- ZnGaAlS4 (I-4): r2SCAN meta-GGA energy of formation -1.05 eV per atom
- In2Ru2Mg3 (R-3m): HSE06 hybrid DFT theoretical band gap 0.00 eV
- Cd8NbTi (P4/m): HSE06 hybrid DFT net moment 0.46 μB per atom
- Ni4MnY2As3 (P-4m2): HSE06 hybrid DFT theoretical band gap 0.00 eV